Simulation summary

- CaYPt in Pnma: r²SCAN K0 60 GPa
- AgAl3 in Pmmn: r²SCAN K0 99 GPa
- Sr3B2N4 in Pm-3m: r²SCAN K0 77 GPa
- SrPt3Au2 in P6/mmm: r²SCAN K0 147 GPa
- Y2ScCuAl3Ge2 in Amm2: r²SCAN K0 92 GPa
- primitive tetragonal YRh4B4: r²SCAN K0 243 GPa
- RuIrCuSi in F-43m: r²SCAN K0 277 GPa
- ordered LaIn0.5Al1.5 in Fmmm: r²SCAN K0 62 GPa
- C24H22Br6N4O2Pt in P-1: r2SCAN+rVV10 K0 16 GPa
- gallium tantalate (GaTaO4) in Pbcn: r²SCAN K0 252 GPa
- Y2Ni4CuAs3 in P-4m2: r²SCAN K0 140 GPa
- KCaAsO4 in Cmcm: r²SCAN K0 72 GPa
- Ca2NiIr3Ga4 in P-4m2: r²SCAN K0 124 GPa
- nickel perchlorate (Ni(ClO4)2) in R-3: r2SCAN+rVV10 K0 26 GPa
- CuAgGa4 in P4/mmm: r²SCAN K0 78 GPa
- YbCuSb in P63/mmc: r²SCAN K0 63 GPa
- La5TeS4 in Immm: r2SCAN+rVV10 K0 80 GPa
- TiTaMo6 in P4/mmm: r²SCAN K0 244 GPa
- CaCoOS in P63mc: r²SCAN K0 78 GPa
- BiInSnO6 in P42nm: r²SCAN K0 175 GPa
- MnPt3 in Cmmm: r²SCAN K0 226 GPa
- ScMo2AlC2 in P63/mmc: r²SCAN K0 206 GPa
- Mg3VO4 in Cmmm: r2SCAN+U K0 172 GPa
- Na2LiBe2H7 in P-421m: r²SCAN K0 28 GPa